Simulation summary

Task: estimate the transition-state theory on rev-vdW-DF2//r²SCAN+rVV10 result for the reaction GaCl3(g) + H* → GaCl2* + HCl(g) (exchange with a surface group; the two bonds swap partners) at a surface Si atom on H-terminated Si(001)-(2×1) (in-plane supercell area 2.36 nm²) (remark: not checked against measurements).
Answer: decadic logarithm of the rate per available site in 1/s, from the gas phase over the barrier, at 1 Torr and 400 °C -1.9, decadic logarithm of the rate per available site in 1/s, from the gas phase over the barrier, at 1 Torr and 600 °C -0.8, decadic logarithm of the rate per available site in 1/s, from the gas phase over the barrier, at 1 Torr and 800 °C -0.2, decadic logarithm of the rate per available site in 1/s, from the gas phase over the barrier, at 1 Torr and 1000 °C 0.3, log10 of the rate constant in s⁻¹ from the adsorbed state at 400 °C 5.1 and log10 of the rate constant in s⁻¹ from the adsorbed state at 600 °C 7.0